Zr₃AuC(110) surface (space group Cmcm), 6.5 Å thick film
functional: PBEsol
surface energy γ: 2.17 J/m²

CaAu₂Al(112̄0) surface (space group R3̄m), 4.5 Å thick film
functional: HSEsol
remark: doubtful: it includes the strain energy of another functional's geometry
surface energy γ: 0.99 J/m²

FePt₄Pd₄(110) surface (space group I4/mmm), 11.6 Å thick film
functional: vdW-DF-cx
remark: doubtful: it includes the strain energy of another functional's geometry
surface energy γ: 2.18 J/m²

La₅Ir₂(001) surface (space group C2/c), 10.9 Å thick film
functional: optB88-vdW
remark: doubtful: it includes the strain energy of another functional's geometry
surface energy γ: 1.23 J/m²

Ni₅Cu(110) surface (space group P4/mmm), 5.2 Å thick film
functional: PBEsol
surface energy γ: 2.57 J/m²

UCuGe(112̄0) surface (space group P6̄m2), 4.1 Å thick film
functional: HSE06
remark: doubtful: it includes the strain energy of another functional's geometry
surface energy γ: 1.57 J/m²

BeZn₄S₅(100) surface (space group I4̄m2), 3.7 Å thick film
functional: PBEsol
surface energy γ: 0.45 J/m²

Cd₃Zn₂S₅(100) surface (space group Imm2), 5.9 Å thick film
functional: PBEsol
surface energy γ: 0.48 J/m²

FeRh₄Si₂(0001) surface (space group R3̄m), 13.3 Å thick film
functional: HSE06
remark: doubtful: it includes the strain energy of another functional's geometry
surface energy γ: 1.80 J/m²

PtNi₃(101̄0) surface (space group R3̄m), 4.5 Å thick film
functional: r2SCAN
surface energy γ: 2.11 J/m²

ZnSiO₃(010) surface (space group Pnc2), 10.8 Å thick film
functional: r2SCAN+D3(BJ)-ATM
surface energy γ: 1.13 J/m²

Sc₃TaNb₂C₆(010) surface (space group C2/m), 9.5 Å thick film
functional: vdW-DF2
remark: doubtful: it includes the strain energy of another functional's geometry
surface energy γ: 2.65 J/m²

La6PAs5 (space group C2/m), (010) surface, 6.5 Å film
functional: SevenNet-l3i5 (machine-learned potential)
surface energy γ: 1.07 J/m²

Au7Ag2In2 (space group C2/m), (110) surface, 6.2 Å film
functional: BLYP
remark: doubtful: it includes the strain energy of another functional's geometry
surface energy γ: 0.55 J/m²

MgSc₂Pd₄Sn(112̄0) surface (space group R3̄m), 11.4 Å thick film
functional: HSE06
remark: doubtful: it includes the strain energy of another functional's geometry
surface energy γ: 1.24 J/m²

WPtNi₂(100) surface (space group I4̄m2), 3.6 Å thick film
functional: EAM (force field)
surface energy γ: 2.37 J/m²